Q: What does RPBE//r2SCAN+rVV10 give for the reaction In-O-H* + ZrCl4 → In-O-ZrCl3* + HCl (next cycle's ligand exchange; following O-H* + InMe3 → O-InMe2* + CH4 and then O-InMe2* + H2O → O-InMe(OH)* + CH4 and then O-InMe(OH)* + H2O → O-In(OH)2* + CH4; the grafted In is bonded to one O and one OH of the surface) on α-cristobalite SiO2(101) with 4.9 single silanols per nm² (1.63 nm² cell) (remark: not checked against measurements; the starting surface has a lower form)?
A: The adsorption energy prior to reaction (negative values indicate binding) is -0.68 eV, the energy of the separated products relative to the separated reactants is 0.15 eV, the overall reaction energy at the most favourable site found (isolated reactants → isolated products) is 0.14 eV, the energy of the adsorbed products relative to the separated reactants, prior to desorption is 0.37 eV and the volatile by-product desorption energy is -0.22 eV.

Q: What does HSE06 hybrid DFT give for a pair made of strontium at the zirconium position and carbon at the oxygen position (Sr_Zr–C_O) in monoclinic ZrO2 (charge -1, spin 1/2, on the O site with 3 Zr at a mean 2.09 Å, about C1 symmetry, nucleus: Zr with 7 O at 2.05 to 2.27 Å, 3.13 Å from the atom with the most spin) (remark: the sign means little, as η is near 1)?
A: The ⁹¹Zr quadrupole coupling constant CQ is -24.5 MHz and the EFG asymmetry parameter η is 0.92.

Task: estimate the r2SCAN-D4/SMD//B3LYP-D4 result for Si nitride Si-N bond cleavage by HF2⁻ (SiF3-N(SiH3)2 cluster, aqueous phase) (no further explicit waters, etchant at 1 mol/L, associative path) (remark: this method missed its lab check; no saddle was found, so a constrained structure stands in for it; in ωB97M-V/SMD it lies below a neighboring minimum, so is no barrier from that side; with so few waters the separated reactants lie too high, so the etchant seems too reactive).
Answer: ΔG‡(TS1) vs. separated reactants (Si–F formation, 25 °C) 22.2 kJ mol⁻¹

Q: What does HSE06 (partly with r2SCAN force constants) + T-matrix give for P on N's site in wurtzite AlN (P63mc) (charge +1, 1 unpaired electron) (remark: not checked against measurements; the defect's scattering is probably a little low; a charged defect's resonance can depend on the cell's size; leaves out scattering by the defect's spin or reorientation)?
A: The lowest-lying phonon scattering resonance frequency, phase-shift derived, sharp or broad is 4.1 THz.

Q: What does RPBE on rescaled r2SCAN geometries give for a pair of substitutional titanium (replacing iridium) and interstitial hydrogen atoms in Ir (Fm-3m) (108 atoms in the defect-free supercell) (remark: not checked against measurements)?
A: The binding energy (most stable structure identified, positive for attraction and negative for repulsion) is 0.147 eV.

Task: estimate the r2SCAN+rVV10//rev-vdW-DF2 result for CH3F* → CH3* + F* on Si-terminated ZrSi2(021) (c < a < b) (remark: not checked against measurements).
Answer: ΔE_rxn (species adsorbed separately) -2.90 eV

Q: What does harmonic transition-state theory on optB88-vdW//rev-vdW-DF2 give for scission of surface-bound RuCl2(CO)3 into surface-bound RuCl2(CO)2 and CO on Ru(0001) predosed with B to 23.6 atoms/nm² (simulation cell of 1.02 nm² in the surface plane) (remark: the same calculation in rev-vdW-DF2 missed its lab check on clean surfaces' barriers; the layer has a lower arrangement that the search missed; the barrier may be too high, as the path starts above the reactants' lowest state; the saddle has no imaginary mode on a rigid slab; the search may have missed a lower arrangement of the layer; a lower path, on which other bonds change too, may exist; may be too fast, as any rise to the separated fragments isn't counted)?
A: The log10 of the reaction probability per gas-surface collision at 300 °C is 0.0.

Task: estimate the r2SCAN+rVV10//rev-vdW-DF2 result for RuCl4* → RuCl3* + Cl* on H-precovered, Al-terminated RuAl(100) (16.7 H/nm²) (simulation cell of 1.07 nm² in the surface plane) (remark: the same calculation in rev-vdW-DF2 missed its lab check on clean surfaces' barriers; the layer rearranges into a higher form than its reference, and a lower one may exist; may be bound too weakly, as this method favours another spin).
Answer: transition-state destabilization relative to the clean surface, both energies referenced to the gas (positive = less stable) -0.36 eV

Q: What does transition-state theory on r2SCAN+rVV10 give for the etch step (*N)HfF3 + HCl(g) → *NH + HfClF3(g) (HCl breaking the last Hf-N back bond; once the site has reacted with 2 HF; Hf in place of the reacting Si atom; the site also has a dative bond to *NH2) on β-Si3N4(0001) terminated with 6.0 NH2/nm² and 6.0 NH/nm² (lateral cell area of 1.50 nm²) (remark: this method missed its lab check on barriers; a higher saddle may lie on the way)?
A: The log10(rate/s⁻¹) per free site, from the gas at 1 Torr and 250 °C is -4.2, the log10(rate/s⁻¹) per free site, from the gas at 1 Torr and 600 °C is -1.7, the log10 of the unimolecular rate constant in s⁻¹ at 25 °C, adsorbed state to transition state is -14.3, the log10 of the unimolecular rate constant in s⁻¹ at 250 °C, adsorbed state to transition state is -2.7 and the log10 of the unimolecular rate constant in s⁻¹ at 600 °C, adsorbed state to transition state is 3.5.

Q: What does harmonic transition-state theory on rev-vdW-DF2 give for the reaction MoO2(acac)2* → MoO2(CH3C(O)CC(CH3)O)(acac)* + H* on Mo(110) precovered with 3.4 C2H5 per nm² (1.75 nm² cell, acac: acetylacetonate) (remark: this method missed its lab check on clean surfaces' barriers; may be too fast, as any rise to the separated fragments isn't counted)?
A: The log10 of the rate constant of the forward reaction in s⁻¹ at 200 °C is 7.5, the log10 of the rate constant of the forward reaction in s⁻¹ at 300 °C is 8.5, the log10 of the rate constant of the forward reaction in s⁻¹ at 400 °C is 9.3 and the log10 of the reactive sticking probability at 300 °C, assuming no blocking by the layer is 0.0.

Task: estimate the result of a mean-field microkinetic model on r2SCAN+rVV10//rev-vdW-DF2 (worse than guessing on published processes) for thermal atomic layer deposition of copper on Cu(111) from copper acetylacetonate (Cu(acac)2) and CH3CH2OH (doses: 10 Pa for 2 s then 100 Pa for 10 s, with 5 s purges, acac: acetylacetonate) (remark: this model missed its lab check; the precursor already loosens a ligand as it lands; the model has no sink for the precursor's carbon, so any that stays limits growth; the window has gaps).
Answer: ALD window start temperature (temperature scan 50 to 400 °C) 50 °C

Task: estimate the LC-ωPBE-D3(BJ)/SMD//B3LYP-D4 result for the aqueous cleavage of the Si-N bond of SiF3-NHSiH3 (a cluster model of silicon nitride) by H2SO4 (3 further explicit waters, etchant at 1 mol/L, its parts already together, associative path) (remark: this method missed its lab check; the change with temperature is unreliable; counts from a minimum that may not be reached; rough, as its top isn't a saddle; ωB97M-V's Si-N barriers are far below those from measured etch rates).
Answer: log10 of the Eyring rate constant per bond (s⁻¹) at 80 °C and 1 M preassociated etchant 4.0